Calculated properties

Formula, Space group, Case, Functional, Remark, "Direct multiphonon-emission cross section for valence-band hole capture at 300 K, q = +1 [cm²]"
monoclinic HfO2, P21/c, "N on O's site, on the O site with 3 Hf neighbours at a mean 2.08 Å, net spin 1 μB at charge +2 and 0 μB at charge +1, in a metastable form at charge +2", r2SCAN + one-dimensional multiphonon theory with HSE06 coupling, "one charge is never the lowest (negative U); the host also self-traps holes; from an extrapolated curve; such values missed their lab check badly, and real capture can be far faster", 6.9e-18